First-principles data

[DFT-r2SCAN] an O vacancy near the interface of amorphous Al2O3 on amorphous InGa3Zn2O8, 1.3 Å into the amorphous Al2O3 from interface 2, total charge 0, reaction: the O vacancy + H2 → 2 H on its cations (remark: one path at one site in one model; not checked against measurements): initial-state energy on the reaction path, measured from the bare neutral site and isolated H2 = 1.04 eV, energy of the transition state with respect to the neutral site plus free H2 = 1.24 eV, E_FS − E(site⁰) − E(H2, gas) = -0.35 eV
[LAK on r2SCAN geometries] amorphous InGaZnO4 of low density (5.53 g/cm³), In atom (neighbours O at 2.01, 2.14 and 2.23 Å; nearest metal Zn at 2.61 Å; 2.96 Å from the defect) with the most spin in its sphere at an O vacancy holding one H (charge 0; as H on metal; the missing O was bonded to 3 In and 1 Ga; nearest metals Ga at 1.9 Å, In at 2.6 Å, In at 2.6 Å, In at 3.2 Å and Ga at 3.2 Å) (remark: a learned potential made the glass; this form is never the stable one in HSE06): s contribution to the local spin moment in the PAW sphere = 0.154 electrons, atomic p spin population (PAW sphere) = 0.107 electrons, on-site d spin population (PAW sphere) = -0.002 electrons
[DD-RSH-CAM] monoclinic ZrO2 in P21/c, monoclinic, Ag substitutional on Zr: nearest-neighbour distance d_NN of Ag (neighbour: O), charge +1 = 1.96 Å, displacement of Ag from the lattice site in charge state +1 = 0.30 Å, nearest-neighbour distance d_NN of Ag (neighbour: O), charge 0 = 1.95 Å, displacement of Ag from the lattice site in charge state 0 = 0.32 Å, nearest-neighbour distance d_NN of Ag (neighbour: O), charge -1 = 1.93 Å, displacement of Ag from the lattice site in charge state -1 = 0.76 Å
[r2SCAN+rVV10] rock salt Al0.75Sc0.25N with B on 4.17% of the cation sites, stress-free, one quasi-random Al34Sc12B2N48 cell: cell volume normalised by the number of cation sites = 18.20 Å3
[rev-vdW-DF2] pristine Si(001)(2×1), band of the bend of SiH bonded to two Cl and Ge (the lower in wavenumber of 2 such; one mode per cell) at the reacting site after the step SiH2Cl2(g) → SiHCl2* + H* (at the two atoms of one dimer (bare Ge and bare Ge)), 2.4 nm² per periodic cell (remark: not checked against measurements; the product may have lower forms): IR intensity per cell with the field normal to the surface = 76 km/mol
[harmonic transition-state theory on rev-vdW-DF2] *CH3C(CH)O → *CH3CCH + *O on the Ni/Si-terminated NiSi(111) facet (remark: this method missed its lab check on barriers): log10 of the forward rate constant in s⁻¹ at 200 °C = 1.4, log10 of the forward rate constant in s⁻¹ at 300 °C = 3.2, log10 of the forward rate constant in s⁻¹ at 400 °C = 4.6, common logarithm of the rate constant of the back reaction in s⁻¹ per site, at 300 °C and unit coverages = -3.3
[RPBE on r2SCAN geometries] Ta in Im-3m, cubic, Mn diffusing interstitially (remark: not checked against measurements; a lower path may be missing): solution energy at the highest saddle point, relative to bulk Mn = 3.16 eV
[DD-r2SCAN] beta-Si3N4, As substitutional on Si, overall spin moment 1 μB when the defect charge is 0, 0 μB when it is -1, metastable arrangement when it is -1 (remark: one charge is never the lowest (negative U); one vibration describes it poorly; such barriers missed their lab check, and real ones can be far lower): classical electron-capture energy barrier from the crossing of the configuration-coordinate curves, initial charge 0 = 1.60 eV, Marcus activation energy for electron capture by the defect in charge state 0 = 0.36 eV, Marcus activation energy for hole capture by the defect in charge state -1 = 1.24 eV
[PBEsol + non-self-consistent spin-orbit coupling on rescaled r2SCAN geometries] RuAl in Pm-3m, cubic, substrate-free layer, 0.84 nm thick, parallel to the (110) plane, 4-layer slab at 300 K, current in the [1-10] direction (remark: not checked against measurements; functionals differ widely on its moments): ballistic conductance per unit width at E − E_F = -0.2 eV = 9.24 G₀/nm, ballistic conductance per unit width at E − E_F = -0.1 eV = 9.33 G₀/nm, ballistic conductance per unit width at E − E_F = +0.1 eV = 7.88 G₀/nm, ballistic conductance per unit width at E − E_F = +0.2 eV = 7.07 G₀/nm
[harmonic transition-state theory on rev-vdW-DF2] the reaction MoCl2* → MoCl* + Cl* on Si-terminated Mo3Si(110) (remark: this method missed its lab check on barriers): log10 of the forward rate constant in s⁻¹ at 200 °C = 9.5, log10 of the forward rate constant in s⁻¹ at 300 °C = 10.2, log10 of the forward rate constant in s⁻¹ at 400 °C = 10.6, common logarithm of the rate constant of the back reaction in s⁻¹ per site, at 300 °C and unit coverages = 11.3
[B2GP-PLYP-D3(BJ)//ωB97X-D3(BJ)] gas-phase dissociation BMeF2 → BMeF + F (remark: not checked against measurements): bond dissociation energy at 0 K = 7.34 eV
[RPBE ΔSCF on r2SCAN+rVV10 geometries] bare Al(111), C atom (in C8H10O2Ru; bonded to O and Ru; one of 2 alike) of the adsorbed product of the step Ru(dmbd)(CO)3 → Ru(dmbd)(CO)2* + CO* (dmbd = 2,3-dimethylbutadiene), coverage 0.91 per nm² (remark: not checked against measurements; the product may have lower forms): chemical shift ΔE_b of the C 1s photoelectron line, aligned to vacuum by adding the pre-adsorption work function and referred to C attached to O and Ru in gas-phase Ru(dmbd)(CO)3 = -2.30 eV